Simulation summary

A 2D sheet of NiIBr (under an in-plane biaxial strain of +2%) was studied in DFT-r2SCAN, where its largest local spin magnetic moment μ_spin equals 1.471 Bohr magnetons.
Within PBEsol+U, CaMnF4 (space group I4/mcm) (+2.4% biaxial strain in the (001) plane, other dimensions held) is found to have a largest local spin magnetic moment μ_spin of 4.744 Bohr magnetons.
Li2CaVF8 (space group I-4) was studied in DFT-r2SCAN, where its largest local spin magnetic moment μ_spin equals 1.030 Bohr magnetons.
CdMnTe2 (space group Cm) (uniaxial strain ε = +1.2% along [010]) was studied in DFT-PBEsol, where its largest local spin magnetic moment μ_spin equals 4.118 Bohr magnetons, its strain energy per atom equals 0.522 meV per atom and its uniaxial stress σ (positive in tension) equals 0.450 GPa.